First-principles data

LDA gives Th3RuSb3 in I-4m2 a magnetic moment per atom of 0.0 μB per atom.
r2SCAN predicts that tetragonal In4NiPa2Sb2 in I4/mmm, #139 has a magnetic moment per atom of 0.0 μB per atom.
r2SCAN predicts that monoclinic Mo2S3 in P21/m, #11 has a magnetic moment per atom of 0.0 μB per atom.
r2SCAN predicts that monoclinic Dy4S4Te3 in C2/m, #12 (remark: 4f moments left out) has a magnetic moment per atom of 0.0 μB per atom.